Within PET-MAD-S 1.6 (machine-learned potential), AgAuCu12Ga2 in Imm2, #44 is found to have a formation energy of -0.02 eV/atom.

Al9GaMn3 in Cc, #9 (distant dopant pair) was studied in HSE06, where its density of states within about 0.4 eV of the Fermi level equals 0.319 states/eV per atom, its spin polarisation near the Fermi level equals -13.77 %, its net spin moment of the cell equals 14.58 μB and its largest spin moment on one atom equals 3.159 μB.

Within r2SCAN+D3(BJ), Al2MoW4 in R-3m, #166 is found to have a volume of 15.4 Å³/atom.

A (110)-oriented surface of MnNb4Ta3 in P4/mmm, #123 (thickness t = 6.8 Å) was studied in PBEsol, where its surface energy equals 2.53 J/m2.

As substituting for S (site 1 of 3) in β-indium sulfide (site fraction 1/24) was studied in LDA, where its calculated gap between filled and empty levels equals 0.000 eV.

Within HSE12s, a (100)-oriented surface of Al2LaPdPt in P4/nmm, #129 (thickness t = 8.7 Å) is found to have a density of states within about 0.2 eV of the Fermi level of 0.585 states/eV per atom.

Sr substituting for Ba in tetragonal barium titanate in P4mm, #99 (Sr doping level: 12.5%) was studied in SCAN+rVV10, where its calculated widest gap near the Fermi level equals 2.298 eV and its calculated gap between filled and empty levels equals 2.298 eV. When undoped BaTiO3 (perovskite, P4mm) is measured, the band gap is 3.3 eV (approximate).

As substituting for Al in rhombohedral AlBiO3 in R3c, #161 (site fraction 1/8) was studied in PBEsol, where its onset of strong absorption (10 per μm) equals 3.436 eV, its reflectance at 589 nm equals 22.27 %, its refractive index at 589 nm equals 2.787, its extinction coefficient at 589 nm equals 0.009, its refractive index at 193 nm equals 2.077 and its extinction coefficient at 193 nm equals 1.847.

Within HSE06, the (11-20) surface of RbBiF6 in R-3 (3.9 Å film) is found to have a calculated smallest direct gap of 5.718 eV.

HfNb2Si2 in P4/mbm, #127 was studied in PET-OMat-S (machine-learned potential) (remark: without LO-TO splitting), where its highest zone-center phonon frequency equals 439 cm-1.

Al2N11PSc4Y6 in P1, #1 was studied in HSE06, where its calculated widest gap near the Fermi level equals 1.224 eV and its calculated gap between filled and empty levels equals 1.224 eV.

Within HSE06, a (100) film of K2CdSiTe4 (about 13 Å thick (on the ordered crystal's own axes), with S for the outermost Te) is found to have an electron affinity of 3.18 eV.

A (100)-oriented surface of tin monosulfide in I4/m, #87 (thickness t = 16.6 Å) was studied in MS0 (remark: doubtful: it includes the strain energy of another functional's geometry), where its surface energy equals 0.07 J/m2.

A (010)-oriented surface of BrLiO2Po in P2_1/m, #11 (thickness t = 6.1 Å) was studied in PBEsol, where its surface energy equals 0.46 J/m2.

Within HISS+SOC, a neutral Li interstitial in Al5AsGa3N7 in Cm, #8 (32-atom simulation cell) (remark: doubtful: the cell may not be fully relaxed) is found to have a density of states within about 0.4 eV of the Fermi level of 0.083 states/eV per atom.

Within PBEsol+DMFT, Bi substituting for Te (next to 1 V and 2 Zr) in Te8VZr3 in R-3m, #166 (site fraction 1/16) is found to have a largest lasting moment of a d shell in the paramagnet of 2.156 μB and a largest instantaneous moment of a d shell of 2.612 μB.